| Crystal | Space group | Theory | ⟨d⟩ from the Bi site to its 4 NNs [Å] |
|---|---|---|---|
| Al2BiIn2P3 | Pm | DFT (PBEsol) | 2.721 |